First-principles data

compound	system	functional	remark	result
interstitial Ga near the interface of a-SiO<sub>2</sub> on a-InGaZnO<sub>4</sub> (interface model 2)	0.5 Å into the amorphous InGaZnO4 from interface 2, bonded to 5 O at charge +3, bonded to 1 In + 3 O at charge +1	HSE06 hybrid DFT	one site in one model; a metastable level; the glass itself may hold the carrier; includes a wider rearrangement of the stack; the defect moves or rebonds away from this site; not converged with the cell's size; this method missed its lab check	defect level (+2/+1) above E<sub>V</sub> of a-InGaZnO<sub>4</sub> 1.86 eV; E<sub>C</sub> − E<sub>t</sub> (+2/+1, a-InGaZnO<sub>4</sub>) 0.76 eV; defect level (+2/+1) above E<sub>V</sub> of a-SiO<sub>2</sub> 2.59 eV; E<sub>C</sub> − E<sub>t</sub> (+2/+1, a-SiO<sub>2</sub>) 4.88 eV
interstitial O near the interface of amorphous Al2O3 on amorphous InGaZnO4	0.9 Å into the amorphous Al2O3 from interface 2, bonded to 2 O at charge +2, bonded to 3 Al at charge -2	HSE06 hybrid DFT	one site in one model; the glass itself may hold the carrier; its depth differs with its charge; this method missed its lab check	defect level (+2/+1) above E<sub>V</sub> of a-InGaZnO<sub>4</sub> 0.21 eV; E<sub>C</sub> − E<sub>t</sub> (+2/+1, a-InGaZnO<sub>4</sub>) 2.42 eV; defect level (+2/+1) above E<sub>V</sub> of a-Al<sub>2</sub>O<sub>3</sub> 0.04 eV; E<sub>C</sub> − E<sub>t</sub> (+2/+1, a-Al<sub>2</sub>O<sub>3</sub>) 5.39 eV